1. CsCl-type CuSc, W-on-Sc substitution (WSc), 1 of 16 replaced: r2SCAN N(E) within ~0.4 eV of EF 0.734 states/eV per atom
2. silver tin diselenide [#166], Ga-on-Sn substitution (GaSn), 1 of 7 replaced: PBEsol N(E) within ~0.4 eV of EF 0.282 states/eV per atom